α-cristobalite SiO2(101) surface with 4.9 NH2 groups per nm², MoCl5 adsorbed, surface cell area 1.63 nm²
functional: transition-state theory on optB88-vdW//r2SCAN+rVV10
remark: not checked against measurements; the slab has a lower form; the surface is metastable, as it has a lower form
Arrhenius parameter Ea of molecular desorption at 250 °C: 1.52 eV
log10 of the rate constant for non-dissociative desorption in s⁻¹ at 150 °C: 0.0
log10 of the rate constant for non-dissociative desorption in s⁻¹ at 250 °C: 3.5
log10 of the rate constant for non-dissociative desorption in s⁻¹ at 350 °C: 5.8
log10 of the rate constant for non-dissociative desorption in s⁻¹ at 450 °C: 7.5

bare Ru(0001), isopropoxodimethylaluminium adsorbed on a full inhibitor layer of bis(dimethylamino)dimethylsilane (bound by SiMe2(NMe2)2 → SiC6H17N2* + ½ H2; 1.9 per nm²), 1.57 nm² cell
functional: transition-state theory on rev-vdW-DF2//r2SCAN+rVV10
remark: not checked against measurements; with estimated vibrations
Arrhenius parameter Ea of molecular desorption at 250 °C: 1.03 eV
log10 of the rate constant for non-dissociative desorption in s⁻¹ at 150 °C: 7.3
log10 of the rate constant for non-dissociative desorption in s⁻¹ at 250 °C: 9.7
log10 of the rate constant for non-dissociative desorption in s⁻¹ at 350 °C: 11.2

a-Ta2O5 slab with 4.7 surface OH per nm², MoO2Cl2 adsorbed on a full inhibitor layer of ethanol (bound by EtOH + OH* → C2H5O* + H2O; 4.7 per nm²), less one molecule per cell,, surface cell area 1.27 nm²
functional: transition-state theory on rev-vdW-DF2//r2SCAN+rVV10
remark: not checked against measurements; one patch of a glass that a learned potential made; the slab has a lower form; with estimated vibrations
Arrhenius parameter Ea of molecular desorption at 400 °C: 0.88 eV
log10 of the rate constant for non-dissociative desorption in s⁻¹ at 250 °C: 10.3
log10 of the rate constant for non-dissociative desorption in s⁻¹ at 400 °C: 12.2

hydroxylated m-ZrO2(-111), bridging OH coverage 4.5 nm⁻², acetylacetone (enol) adsorbed, surface cell area 1.33 nm²
functional: transition-state theory on r2SCAN+rVV10
remark: not checked against measurements
Arrhenius parameter Ea of molecular desorption at 250 °C: 1.16 eV
log10 A (s⁻¹), molecular desorption, 250 °C: 18.5
log10 of the rate constant for non-dissociative desorption in s⁻¹ at 150 °C: 4.6
log10 of the rate constant for non-dissociative desorption in s⁻¹ at 250 °C: 7.2
log10 of the rate constant for non-dissociative desorption in s⁻¹ at 350 °C: 9.0
log10 of the rate constant for non-dissociative desorption in s⁻¹ at 450 °C: 10.3

amorphous Si3N4 with 4.3 NH2 and 4.3 NH per nm², TiCl4 adsorbed on a full inhibitor layer of acetylacetone (enol) (bound by Hacac + NH2* → C5H7O2* + NH3; 3.4 per nm²), 1.16 nm² cell
functional: transition-state theory on r2SCAN+rVV10
remark: not checked against measurements; one patch of a glass that a learned potential made; the slab has a lower form; with estimated vibrations
Arrhenius parameter Ea of molecular desorption at 250 °C: 0.97 eV
log10 A (s⁻¹), molecular desorption, 250 °C: 17.1
log10 of the rate constant for non-dissociative desorption in s⁻¹ at 150 °C: 5.5
log10 of the rate constant for non-dissociative desorption in s⁻¹ at 250 °C: 7.7
log10 of the rate constant for non-dissociative desorption in s⁻¹ at 350 °C: 9.2

clean molybdenum (110) surface, diethyl disulfide adsorbed, surface cell area 1.12 nm²
functional: transition-state theory on rev-vdW-DF2//r2SCAN+rVV10
remark: this method missed its lab check on desorption
Arrhenius parameter Ea of molecular desorption at 250 °C: 2.16 eV
log10 of the rate constant for non-dissociative desorption in s⁻¹ at 150 °C: -8.2
log10 of the rate constant for non-dissociative desorption in s⁻¹ at 250 °C: -3.3
log10 of the rate constant for non-dissociative desorption in s⁻¹ at 350 °C: 0.1
log10 of the rate constant for non-dissociative desorption in s⁻¹ at 450 °C: 2.4

clean copper (111) surface, MoCl5 adsorbed on a full inhibitor layer of butylphosphonic acid (bound by BuPO3H2 → PC4H10O3* + ½ H2; 5.4 per nm²), less one molecule per cell,, surface cell area 1.48 nm²
functional: transition-state theory on rev-vdW-DF2//r2SCAN+rVV10
remark: not checked against measurements; each molecule is taken to wait as the bound ion; the adsorbed precursor is ionized, so this holds only at about one per cell; the reference layer relaxed to a lower form; with estimated vibrations
Arrhenius parameter Ea of molecular desorption at 400 °C: 0.77 eV
log10 of the rate constant for non-dissociative desorption in s⁻¹ at 250 °C: 9.4
log10 of the rate constant for non-dissociative desorption in s⁻¹ at 400 °C: 11.1
log10 of the rate constant for non-dissociative desorption in s⁻¹ at 550 °C: 12.1

a-Al2O3 slab with 7.2 surface OH per nm², Mo(CO)6 adsorbed on a full inhibitor layer of butyl(dimethylamino)dimethylsilane (bound by SiMe2(nBu)(NMe2) + H* → SiC6H15* + C2H7N; 2.7 per nm²), less one molecule per cell,, surface cell area 1.11 nm²
functional: transition-state theory on HSE06-D3(BJ)//r2SCAN+rVV10
remark: not checked against measurements; one patch of a glass that a learned potential made; the reference layer relaxed to a lower form; the slab has a lower form; with estimated vibrations
Arrhenius parameter Ea of molecular desorption at 250 °C: 0.43 eV
log10 of the rate constant for non-dissociative desorption in s⁻¹ at 150 °C: 11.3
log10 of the rate constant for non-dissociative desorption in s⁻¹ at 250 °C: 12.3
log10 of the rate constant for non-dissociative desorption in s⁻¹ at 350 °C: 12.9

a-HfO2 slab with 6.7 surface OH per nm², 1-hexyne adsorbed, surface cell area 1.19 nm²
functional: transition-state theory on rev-vdW-DF2//r2SCAN+rVV10
remark: not checked against measurements; one patch of a glass that a learned potential made
Arrhenius parameter Ea of molecular desorption at 250 °C: 0.76 eV
log10 of the rate constant for non-dissociative desorption in s⁻¹ at 150 °C: 8.1
log10 of the rate constant for non-dissociative desorption in s⁻¹ at 250 °C: 9.9
log10 of the rate constant for non-dissociative desorption in s⁻¹ at 350 °C: 11.0
log10 of the rate constant for non-dissociative desorption in s⁻¹ at 450 °C: 11.8

clean TiN(100), bis(ethylcyclopentadienyl)ruthenium adsorbed on a full inhibitor layer of ethanol (bound by EtOH → C2H5O* + ½ H2; 6.7 per nm²), less one molecule per cell,, surface cell area 1.78 nm²
functional: transition-state theory on r2SCAN+rVV10
remark: not checked against measurements; its electronic state is in doubt; with estimated vibrations
Arrhenius parameter Ea of molecular desorption at 250 °C: 0.62 eV
log10 A (s⁻¹), molecular desorption, 250 °C: 18.2
log10 of the rate constant for non-dissociative desorption in s⁻¹ at 150 °C: 10.8
log10 of the rate constant for non-dissociative desorption in s⁻¹ at 250 °C: 12.2

a-TiO2 slab with 4.1 surface OH per nm², (dimethylamino)trimethylsilane adsorbed, surface cell area 1.46 nm²
functional: transition-state theory on HSE06-D3(BJ)//r2SCAN+rVV10
remark: not checked against measurements; one patch of a glass that a learned potential made
Arrhenius parameter Ea of molecular desorption at 250 °C: 1.14 eV
log10 of the rate constant for non-dissociative desorption in s⁻¹ at 150 °C: 5.5
log10 of the rate constant for non-dissociative desorption in s⁻¹ at 250 °C: 8.2
log10 of the rate constant for non-dissociative desorption in s⁻¹ at 350 °C: 9.9
log10 of the rate constant for non-dissociative desorption in s⁻¹ at 450 °C: 11.1

clean tungsten (110) surface, (cyclopentadienyl)tris(dimethylamido)hafnium adsorbed on a full inhibitor layer of isopropanol (bound by iPrOH → C3H7O* + ½ H2; 4.0 per nm²), less one molecule per cell,, surface cell area 1.48 nm²
functional: transition-state theory on optB88-vdW//r2SCAN+rVV10
remark: not checked against measurements; with estimated vibrations
Arrhenius parameter Ea of molecular desorption at 250 °C: 0.82 eV
log10 of the rate constant for non-dissociative desorption in s⁻¹ at 150 °C: 9.4
log10 of the rate constant for non-dissociative desorption in s⁻¹ at 250 °C: 11.2
log10 of the rate constant for non-dissociative desorption in s⁻¹ at 350 °C: 12.5

amorphous WO3 with 4.1 OH per nm² (a model of tungsten's native oxide), MoOCl4 adsorbed, 1.46 nm² cell
functional: transition-state theory on ωB97M-V//r2SCAN+rVV10
remark: not checked against measurements; one patch of a glass that a learned potential made
Arrhenius parameter Ea of molecular desorption at 250 °C: 0.93 eV
log10 of the rate constant for non-dissociative desorption in s⁻¹ at 150 °C: 6.0
log10 of the rate constant for non-dissociative desorption in s⁻¹ at 250 °C: 8.1
log10 of the rate constant for non-dissociative desorption in s⁻¹ at 350 °C: 9.6
log10 of the rate constant for non-dissociative desorption in s⁻¹ at 450 °C: 10.6

Cu2O(100) with 5.6 bridging OH/nm² (model of native copper oxide), (dimethylamino)trimethylsilane adsorbed, surface cell area 1.43 nm²
functional: transition-state theory on r2SCAN+rVV10
remark: not checked against measurements
Arrhenius parameter Ea of molecular desorption at 250 °C: 0.89 eV
log10 A (s⁻¹), molecular desorption, 250 °C: 17.8
log10 of the rate constant for non-dissociative desorption in s⁻¹ at 150 °C: 7.2
log10 of the rate constant for non-dissociative desorption in s⁻¹ at 250 °C: 9.2
log10 of the rate constant for non-dissociative desorption in s⁻¹ at 350 °C: 10.6
log10 of the rate constant for non-dissociative desorption in s⁻¹ at 450 °C: 11.5